DFT results

| compound | space group | experiment | theory | result |
|---|---|---|---|---|
| RbCrTeO6 | P312 | - | r²SCAN shifted to the HSE06 gap | static refractive index n(0) 1.98; high-frequency dielectric constant ε∞ 3.94; index of refraction n for 589 nm light 2.09; Δn (long-wavelength limit) 0.156; double refraction for 589 nm light 0.219; direct optical absorption onset E_onset at 1 μm⁻¹ 2.68 eV |
| C9H14Cl3HgN | Ama2 | - | r²SCAN+rVV10 shifted to the HSE06 gap | static refractive index n(0) 1.73; high-frequency dielectric constant ε∞ 2.98; index of refraction n for 589 nm light 1.76; Δn (long-wavelength limit) 0.183; double refraction for 589 nm light 0.202; V-number 28 |
| Ca3Al2Si3O12 garnet | - | refractive index = 1.734 (grossular, at 589 nm, synthetic) | r²SCAN shifted to the HSE06 gap | static refractive index n(0) 1.71; high-frequency dielectric constant ε∞ 2.92; index of refraction n for 589 nm light 1.72; V-number 79; direct optical absorption onset E_onset at 1 μm⁻¹ 7.60 eV; computed blueshift of the absorption onset from the bandgap 0.54 eV |
| VSb3(PO4)6 | P1 | - | r²SCAN+U shifted to the HSE06 gap | static refractive index n(0) 1.67; high-frequency dielectric constant ε∞ 2.78; index of refraction n for 589 nm light 1.69; Δn (long-wavelength limit) 0.006; double refraction for 589 nm light 0.009; direct optical absorption onset E_onset at 1 μm⁻¹ 3.42 eV |
| Zr2NiRuBi2 | I-42d | - | r²SCAN shifted to the HSE06 gap | static refractive index n(0) 4.33; high-frequency dielectric constant ε∞ 18.7; index of refraction n for 589 nm light 5.83; Δn (long-wavelength limit) 0.026; double refraction for 589 nm light 0.426; direct optical absorption onset E_onset at 1 μm⁻¹ 1.39 eV |
| Sr3As2 (tristrontium diarsenide) | Pnma | - | r²SCAN+rVV10 shifted to the HSE06 gap | static refractive index n(0) 2.79; high-frequency dielectric constant ε∞ 7.80; index of refraction n for 589 nm light 3.35; Δn (long-wavelength limit) 0.016; double refraction for 589 nm light 0.501; direct optical absorption onset E_onset at 1 μm⁻¹ 1.58 eV |
| FeAsO4 (iron(III) arsenate) | I-4 | - | r²SCAN+U shifted to the HSE06 gap | static refractive index n(0) 1.66; high-frequency dielectric constant ε∞ 2.74; index of refraction n for 589 nm light 1.69; Δn (long-wavelength limit) 0.020; double refraction for 589 nm light 0.021; V-number 26 |
| C5H5O2N3 | P21/m | - | r²SCAN+rVV10 shifted to the HSE06 gap | static refractive index n(0) 1.71; high-frequency dielectric constant ε∞ 2.92; index of refraction n for 589 nm light 1.74; Δn (long-wavelength limit) 0.343; double refraction for 589 nm light 0.371; V-number 39 |
| C14H18N6 | P-1 | - | r²SCAN+rVV10 shifted to the HSE06 gap | static refractive index n(0) 1.74; high-frequency dielectric constant ε∞ 3.03; index of refraction n for 589 nm light 1.77; Δn (long-wavelength limit) 0.332; double refraction for 589 nm light 0.364; V-number 42 |
| CaZnSnF6 | P312 | - | r²SCAN shifted to the HSE06 gap | static refractive index n(0) 1.63; high-frequency dielectric constant ε∞ 2.66; index of refraction n for 589 nm light 1.66; Δn (long-wavelength limit) 0.010; double refraction for 589 nm light 0.009; V-number 30 |
| SrPbSiO4 | P2_12_12_1 | - | r²SCAN shifted to the HSE06 gap + SOC | static refractive index n(0) 1.96; high-frequency dielectric constant ε∞ 3.85; index of refraction n for 589 nm light 2.01; Δn (long-wavelength limit) 0.035; double refraction for 589 nm light 0.046; V-number 26 |
| CsPaBr6 | R-3m | - | r²SCAN+rVV10 shifted to the HSE06 gap | static refractive index n(0) 1.83; high-frequency dielectric constant ε∞ 3.34; index of refraction n for 589 nm light 1.89; Δn (long-wavelength limit) 0.001; double refraction for 589 nm light 0.001; V-number 16 |